| Formula | Space group | Theory | Result |
|---|---|---|---|
| BaAuSb (barium gold antimonide) | No. 194 | PET-OMAD-S (machine-learned potential) | elastic constant C44 23.43 GPa; Poisson's ratio (Hill average) 0.263; longitudinal speed of sound in a polycrystal 3.189 km/s; transverse speed of sound in a polycrystal 1.808 km/s; elastic Debye temperature 192.4 K |
| Li-La compound Li$_3$La | No. 221 | PBE | density of states within about 0.4 eV of the Fermi level 1.389 states/eV per atom; highest zone-centre vibration of the computed cell 262.6 cm⁻¹ |